We ran hybrid DFT (HSE06) on an N vacancy near the interface of SiO2 on Si3N4 (6.2 Å into the amorphous Si3N4 from interface 2, at a site bonded to 3 Si) (remark: one site in one model; the glass itself may hold the carrier; a nearby site is lower; a lower state of another sort isn't counted; includes a wider rearrangement of the stack; not converged with the cell's size; this method missed its lab check) and found that its E(+3/+1) − EV, with EV of amorphous Si3N4 is 0.61 eV, its depth of the (+3/+1) defect level below the conduction band edge of amorphous Si3N4 is 3.83 eV, its E(+3/+1) − EV, with EV of amorphous SiO2 is 2.95 eV and its depth of the (+3/+1) defect level below the conduction band edge of amorphous SiO2 is 4.52 eV.